Task: estimate the MACE-MPA-0 (machine-learned potential) result for neutral V(C) (next to 6 Ta) in W3Ta2C5 (space group No. 187) (40-atom cell, from the pure elements).
Answer: formation energy 1.57 eV